HSE06@PBE predicts that an atomically thin sheet of MoTe2 (molybdenum ditelluride) (εyy = +4.5%, other strain components zero, y in-plane and ⊥ shortest lattice vector) has a valence band maximum below the vacuum level of 5.0 eV. r2SCAN+SOC predicts that an atomically thin sheet of InGaTe2 (remark: doubtful) has a valence band maximum below the vacuum level of 5.3 eV. r2SCAN predicts that an atomically thin sheet of Ga4SeS3 (uniaxial strain εyy = +1.6%, y in-plane and ⊥ shortest lattice vector) (remark: doubtful) has a valence band maximum below the vacuum level of 6.3 eV. LDA predicts that an atomically thin sheet of MnBr2 (manganese(II) bromide) (remark: not the ground state) has a valence band maximum below the vacuum level of 5.7 eV. PBE gives a sheet of WS2 (+1.6% biaxial strain in its plane) a valence band maximum below the vacuum level of 5.6 eV. LDA predicts that a sheet of Si3C5 (+1.6% biaxial strain in its plane) (remark: doubtful) has a valence band maximum below the vacuum level of 5.2 eV. PBEsol gives a sheet of BiSbSeTe2 (remark: doubtful) a valence band maximum below the vacuum level of 5.1 eV. HSE06 gives a sheet of WSeTe (+0.5% biaxial strain in its plane) (remark: doubtful) a valence band maximum below the vacuum level of 5.6 eV. r2SCAN predicts that an atomically thin sheet of Hf2TiSe6 has a valence band maximum below the vacuum level of 5.5 eV. r2SCAN+SOC gives an atomically thin sheet of Zr2S3Se a valence band maximum below the vacuum level of 6.4 eV. PBE predicts that an atomically thin sheet of GaAsP2 (uniaxial Δa/a0 = +0.75%, with a the shortest lattice vector) (remark: doubtful) has a valence band maximum below the vacuum level of 5.6 eV. PBE+D3 gives an atomically thin sheet of Ge2CO2 (under an in-plane biaxial strain of -1.5%) a valence band maximum below the vacuum level of 7.9 eV. HSEsol predicts that a sheet of ZrPtSe4 has a valence band maximum below the vacuum level of 6.0 eV. HSE06@PBE predicts that an atomically thin sheet of Mo2S3Se (under an in-plane biaxial strain of +0.5%) (remark: doubtful) has a valence band maximum below the vacuum level of 5.7 eV. PBE predicts that an atomically thin sheet of MoSSe (remark: doubtful) has a valence band maximum below the vacuum level of 5.3 eV. r2SCAN predicts that an atomically thin sheet of SnSSe (remark: doubtful) has a valence band maximum below the vacuum level of 6.7 eV. LDA predicts that an atomically thin sheet of SnO (tin monoxide) has a valence band maximum below the vacuum level of 5.6 eV. PBEsol gives an atomically thin sheet of Pb2NBr a valence band maximum below the vacuum level of 5.7 eV. BLYP predicts that an atomically thin sheet of VReS4 (under an in-plane biaxial strain of +1%) has a valence band maximum below the vacuum level of 5.3 eV. r2SCAN+D4 predicts that an atomically thin sheet of GaS (gallium(II) sulfide) (under an in-plane biaxial strain of +2.4%) has a valence band maximum below the vacuum level of 6.3 eV. r2SCAN gives an atomically thin sheet of Cr2I2ClBr3 (under an in-plane biaxial strain of -0.5%) (remark: doubtful) a valence band maximum below the vacuum level of 6.7 eV. HSE06 gives a sheet of TiS2 a valence band maximum below the vacuum level of 6.2 eV. PW91 predicts that a sheet of PTeAsSe2 (+1.5% uniaxial strain in its plane, at right angles to a shortest lattice vector) (remark: doubtful: the k-points may have missed a band edge, or a crossing of bands) has a valence band maximum below the vacuum level of 4.5 eV. HSE06@PBE gives an atomically thin sheet of SnS2 (tin disulfide) (under an in-plane biaxial strain of +3%) a valence band maximum below the vacuum level of 7.6 eV. PBE+D3(BJ) predicts that an atomically thin sheet of CaI2 (calcium iodide) has a valence band maximum below the vacuum level of 6.7 eV. LDA predicts that an atomically thin sheet of SnSb2Te4 (under an in-plane biaxial strain of +3%) has a valence band maximum below the vacuum level of 5.1 eV. HSE06@PBE gives a sheet of GaSe (+1% uniaxial strain along a shortest lattice vector) a valence band maximum below the vacuum level of 6.3 eV. PW91 predicts that an atomically thin sheet of AgP2BiSe6 (under an in-plane biaxial strain of -1.5%) (remark: doubtful) has a valence band maximum below the vacuum level of 5.7 eV. LDA predicts that an atomically thin sheet of CuF2 (copper(II) fluoride) has a valence band maximum below the vacuum level of 7.8 eV. PBE gives an atomically thin sheet of Sn2SSe a valence band maximum below the vacuum level of 4.3 eV. MS2 gives an atomically thin sheet of In3GaSe4 (remark: doubtful) a valence band maximum below the vacuum level of 6.2 eV. LDA predicts that an atomically thin sheet of W2SSe3 (remark: doubtful) has a valence band maximum below the vacuum level of 5.6 eV.